Relaxed structures from a DFT study of Ti2AlC (P63/mmc); MAX-phase structure, in shear on (0001) along [1-100]

They can include metastable forms, forms that only their symmetry keeps from distorting, and reference structures, such as a clean host or a free molecule. Many lattices were held, and may come from another functional.

The crystal (Ti2AlC), relaxed in r2SCAN with its shear strain held at 1.4% and its other strains free:
{"group": "C2/m", "cell": {"a": 5.29, "b": 3.055, "c": 13.717, "beta": 90.8}, "sites": [["Al", "4i", 0.167, 0.5, 0.75], ["C", "2a", 0, 0, 0], ["C", "2c", 0, 0, 0.5], ["Ti", "4i", 0.1648, 0.5, 0.4165], ["Ti", "4i", 0.1685, 0.5, 0.0835]]}

The crystal (Ti2AlC), relaxed in r2SCAN with its shear strain held at 3.5% and its other strains free:
{"group": "C2/m", "cell": {"a": 5.289, "b": 3.055, "c": 13.737, "beta": 92.0}, "sites": [["Al", "4i", 0.1688, 0.5, 0.25], ["C", "2a", 0, 0, 0], ["C", "2c", 0, 0, 0.5], ["Ti", "4i", 0.162, 0.5, 0.9166], ["Ti", "4i", 0.1713, 0.5, 0.5834]]}

The crystal (Ti2AlC), relaxed in r2SCAN with its shear strain held at 7% and its other strains free:
{"group": "C2/m", "cell": {"a": 5.282, "b": 3.058, "c": 13.809, "beta": 93.99}, "sites": [["Al", "4i", 0.1757, 0.5, 0.2498], ["C", "2a", 0, 0, 0], ["C", "2c", 0, 0, 0.5], ["Ti", "4i", 0.1569, 0.5, 0.9169], ["Ti", "4i", 0.1764, 0.5, 0.5831]]}

The crystal (Ti2AlC), relaxed in r2SCAN with its shear strain held at 10.5% and its other strains free:
{"group": "C2/m", "cell": {"a": 5.272, "b": 3.063, "c": 13.915, "beta": 95.94}, "sites": [["Al", "4i", 0.1906, 0.5, 0.2492], ["C", "2a", 0, 0, 0], ["C", "2c", 0, 0, 0.5], ["Ti", "4i", 0.1508, 0.5, 0.9173], ["Ti", "4i", 0.1825, 0.5, 0.5826]]}

The crystal (Ti2AlC), relaxed in r2SCAN with its shear strain held at 14% and its other strains free:
{"group": "C2/m", "cell": {"a": 5.258, "b": 3.07, "c": 14.023, "beta": 97.87}, "sites": [["Al", "4i", 0.226, 0.5, 0.2481], ["C", "2a", 0, 0, 0], ["C", "2c", 0, 0, 0.5], ["Ti", "4i", 0.1425, 0.5, 0.9176], ["Ti", "4i", 0.1917, 0.5, 0.5822]]}

The crystal (Ti2AlC), relaxed in r2SCAN with its shear strain held at 8.75% and its other strains free:
{"group": "C2/m", "cell": {"a": 5.278, "b": 3.06, "c": 13.858, "beta": 94.97}, "sites": [["Al", "4i", 0.1821, 0.5, 0.7496], ["C", "2a", 0, 0, 0], ["C", "2c", 0, 0, 0.5], ["Ti", "4i", 0.154, 0.5, 0.4171], ["Ti", "4i", 0.1793, 0.5, 0.0829]]}

The crystal (Ti2AlC), relaxed in r2SCAN with its shear strain held at 12.25% and its other strains free:
{"group": "C2/m", "cell": {"a": 5.266, "b": 3.066, "c": 13.972, "beta": 96.9}, "sites": [["Al", "4i", 0.2039, 0.5, 0.2488], ["C", "2a", 0, 0, 0], ["C", "2c", 0, 0, 0.5], ["Ti", "4i", 0.1472, 0.5, 0.9175], ["Ti", "4i", 0.1865, 0.5, 0.5824]]}

The crystal (Ti2AlC), relaxed in r2SCAN with its shear strain held at 13.13% and its other strains free:
{"group": "C2/m", "cell": {"a": 5.263, "b": 3.067, "c": 13.999, "beta": 97.39}, "sites": [["Al", "4i", 0.2137, 0.5, 0.2485], ["C", "2a", 0, 0, 0], ["C", "2c", 0, 0, 0.5], ["Ti", "4i", 0.145, 0.5, 0.9175], ["Ti", "4i", 0.1889, 0.5, 0.5823]]}

The crystal (Ti2AlC), relaxed in r2SCAN with its shear strain held at 12.69% and its other strains free:
{"group": "C2/m", "cell": {"a": 5.265, "b": 3.066, "c": 13.987, "beta": 97.15}, "sites": [["Al", "4i", 0.2082, 0.5, 0.7486], ["C", "2a", 0, 0, 0], ["C", "2c", 0, 0, 0.5], ["Ti", "4i", 0.1462, 0.5, 0.4175], ["Ti", "4i", 0.1876, 0.5, 0.0823]]}

The crystal (Ti2AlC), relaxed in r2SCAN with its shear strain held at 11.51% and its other strains free:
{"group": "C2/m", "cell": {"a": 5.269, "b": 3.064, "c": 13.948, "beta": 96.5}, "sites": [["Al", "4i", 0.1977, 0.5, 0.749], ["C", "2a", 0, 0, 0], ["C", "2c", 0, 0, 0.5], ["Ti", "4i", 0.1489, 0.5, 0.4174], ["Ti", "4i", 0.1849, 0.5, 0.0825]]}

The crystal (Ti2AlC), relaxed in PBEsol with its shear strain held at 1.4% and its other strains free:
{"group": "C2/m", "cell": {"a": 5.262, "b": 3.038, "c": 13.644, "beta": 90.8}, "sites": [["Al", "4i", 0.167, 0.5, 0.75], ["C", "2a", 0, 0, 0], ["C", "2c", 0, 0, 0.5], ["Ti", "4i", 0.1648, 0.5, 0.4167], ["Ti", "4i", 0.1686, 0.5, 0.0833]]}

The crystal (Ti2AlC), relaxed in PBEsol with its shear strain held at 3.5% and its other strains free:
{"group": "C2/m", "cell": {"a": 5.26, "b": 3.039, "c": 13.665, "beta": 92.0}, "sites": [["Al", "4i", 0.1689, 0.5, 0.25], ["C", "2a", 0, 0, 0], ["C", "2c", 0, 0, 0.5], ["Ti", "4i", 0.1619, 0.5, 0.9168], ["Ti", "4i", 0.1714, 0.5, 0.5832]]}

The crystal (Ti2AlC), relaxed in PBEsol with its shear strain held at 7% and its other strains free:
{"group": "C2/m", "cell": {"a": 5.253, "b": 3.041, "c": 13.739, "beta": 93.98}, "sites": [["Al", "4i", 0.1759, 0.5, 0.7498], ["C", "2a", 0, 0, 0], ["C", "2c", 0, 0, 0.5], ["Ti", "4i", 0.1567, 0.5, 0.4171], ["Ti", "4i", 0.1766, 0.5, 0.0829]]}

The crystal (Ti2AlC), relaxed in PBEsol with its shear strain held at 10.5% and its other strains free:
{"group": "C2/m", "cell": {"a": 5.242, "b": 3.046, "c": 13.846, "beta": 95.94}, "sites": [["Al", "4i", 0.1922, 0.5, 0.7491], ["C", "2a", 0, 0, 0], ["C", "2c", 0, 0, 0.5], ["Ti", "4i", 0.1504, 0.5, 0.4175], ["Ti", "4i", 0.1829, 0.5, 0.0824]]}

The crystal (Ti2AlC), relaxed in PBEsol with its shear strain held at 14% and its other strains free:
{"group": "C2/m", "cell": {"a": 5.218, "b": 3.058, "c": 13.94, "beta": 97.87}, "sites": [["Al", "4i", 0.2355, 0.5, 0.248], ["C", "2a", 0, 0, 0], ["C", "2c", 0, 0, 0.5], ["Ti", "4i", 0.141, 0.5, 0.9177], ["Ti", "4i", 0.1925, 0.5, 0.5822]]}

The crystal (Ti2AlC), relaxed in PBEsol with its shear strain held at 8.75% and its other strains free:
{"group": "C2/m", "cell": {"a": 5.248, "b": 3.044, "c": 13.786, "beta": 94.97}, "sites": [["Al", "4i", 0.1831, 0.5, 0.7495], ["C", "2a", 0, 0, 0], ["C", "2c", 0, 0, 0.5], ["Ti", "4i", 0.1536, 0.5, 0.4173], ["Ti", "4i", 0.1796, 0.5, 0.0827]]}

The crystal (Ti2AlC), relaxed in PBEsol with its shear strain held at 12.25% and its other strains free:
{"group": "C2/m", "cell": {"a": 5.235, "b": 3.05, "c": 13.899, "beta": 96.9}, "sites": [["Al", "4i", 0.207, 0.5, 0.7487], ["C", "2a", 0, 0, 0], ["C", "2c", 0, 0, 0.5], ["Ti", "4i", 0.1465, 0.5, 0.4176], ["Ti", "4i", 0.1869, 0.5, 0.0822]]}

The crystal (Ti2AlC), relaxed in PBEsol with its shear strain held at 11.09% and its other strains free:
{"group": "C2/m", "cell": {"a": 5.24, "b": 3.047, "c": 13.862, "beta": 96.26}, "sites": [["Al", "4i", 0.1966, 0.5, 0.749], ["C", "2a", 0, 0, 0], ["C", "2c", 0, 0, 0.5], ["Ti", "4i", 0.1491, 0.5, 0.4175], ["Ti", "4i", 0.1842, 0.5, 0.0824]]}

The crystal (Ti2AlC), relaxed in RPBE with its shear strain held at 1.4% and its other strains free:
{"group": "C2/m", "cell": {"a": 5.343, "b": 3.085, "c": 13.842, "beta": 90.8}, "sites": [["Al", "4i", 0.167, 0.5, 0.25], ["C", "2a", 0, 0, 0], ["C", "2c", 0, 0, 0.5], ["Ti", "4i", 0.1648, 0.5, 0.9169], ["Ti", "4i", 0.1685, 0.5, 0.5831]]}

The crystal (Ti2AlC), relaxed in RPBE with its shear strain held at 3.5% and its other strains free:
{"group": "C2/m", "cell": {"a": 5.342, "b": 3.086, "c": 13.862, "beta": 92.0}, "sites": [["Al", "4i", 0.1688, 0.5, 0.25], ["C", "2a", 0, 0, 0], ["C", "2c", 0, 0, 0.5], ["Ti", "4i", 0.162, 0.5, 0.917], ["Ti", "4i", 0.1713, 0.5, 0.583]]}

The crystal (Ti2AlC), relaxed in RPBE with its shear strain held at 7% and its other strains free:
{"group": "C2/m", "cell": {"a": 5.336, "b": 3.088, "c": 13.937, "beta": 93.98}, "sites": [["Al", "4i", 0.1755, 0.5, 0.2498], ["C", "2a", 0, 0, 0], ["C", "2c", 0, 0, 0.5], ["Ti", "4i", 0.1568, 0.5, 0.9173], ["Ti", "4i", 0.1765, 0.5, 0.5827]]}

The crystal (Ti2AlC), relaxed in RPBE with its shear strain held at 10.5% and its other strains free:
{"group": "C2/m", "cell": {"a": 5.327, "b": 3.092, "c": 14.044, "beta": 95.94}, "sites": [["Al", "4i", 0.1908, 0.5, 0.2492], ["C", "2a", 0, 0, 0], ["C", "2c", 0, 0, 0.5], ["Ti", "4i", 0.1507, 0.5, 0.9176], ["Ti", "4i", 0.1828, 0.5, 0.5823]]}

The crystal (Ti2AlC), relaxed in RPBE with its shear strain held at 14% and its other strains free:
{"group": "C2/m", "cell": {"a": 5.314, "b": 3.1, "c": 14.154, "beta": 97.87}, "sites": [["Al", "4i", 0.227, 0.5, 0.2481], ["C", "2a", 0, 0, 0], ["C", "2c", 0, 0, 0.5], ["Ti", "4i", 0.1423, 0.5, 0.918], ["Ti", "4i", 0.1918, 0.5, 0.5818]]}

The crystal (Ti2AlC), relaxed in RPBE with its shear strain held at 8.75% and its other strains free:
{"group": "C2/m", "cell": {"a": 5.332, "b": 3.09, "c": 13.986, "beta": 94.97}, "sites": [["Al", "4i", 0.1823, 0.5, 0.2495], ["C", "2a", 0, 0, 0], ["C", "2c", 0, 0, 0.5], ["Ti", "4i", 0.1539, 0.5, 0.9174], ["Ti", "4i", 0.1795, 0.5, 0.5825]]}

The crystal (Ti2AlC), relaxed in RPBE with its shear strain held at 12.25% and its other strains free:
{"group": "C2/m", "cell": {"a": 5.322, "b": 3.096, "c": 14.103, "beta": 96.9}, "sites": [["Al", "4i", 0.2045, 0.5, 0.7487], ["C", "2a", 0, 0, 0], ["C", "2c", 0, 0, 0.5], ["Ti", "4i", 0.147, 0.5, 0.4179], ["Ti", "4i", 0.1867, 0.5, 0.082]]}

The crystal (Ti2AlC), relaxed in RPBE with its shear strain held at 13.13% and its other strains free:
{"group": "C2/m", "cell": {"a": 5.318, "b": 3.097, "c": 14.13, "beta": 97.39}, "sites": [["Al", "4i", 0.2143, 0.5, 0.2484], ["C", "2a", 0, 0, 0], ["C", "2c", 0, 0, 0.5], ["Ti", "4i", 0.1448, 0.5, 0.9179], ["Ti", "4i", 0.189, 0.5, 0.5819]]}

The crystal (Ti2AlC), relaxed in RPBE with its shear strain held at 12.69% and its other strains free:
{"group": "C2/m", "cell": {"a": 5.32, "b": 3.096, "c": 14.117, "beta": 97.14}, "sites": [["Al", "4i", 0.209, 0.5, 0.7486], ["C", "2a", 0, 0, 0], ["C", "2c", 0, 0, 0.5], ["Ti", "4i", 0.146, 0.5, 0.4179], ["Ti", "4i", 0.1878, 0.5, 0.082]]}

The crystal (Ti2AlC), relaxed in RPBE with its shear strain held at 11.38% and its other strains free:
{"group": "C2/m", "cell": {"a": 5.324, "b": 3.094, "c": 14.073, "beta": 96.42}, "sites": [["Al", "4i", 0.1971, 0.5, 0.749], ["C", "2a", 0, 0, 0], ["C", "2c", 0, 0, 0.5], ["Ti", "4i", 0.149, 0.5, 0.4178], ["Ti", "4i", 0.1847, 0.5, 0.0821]]}
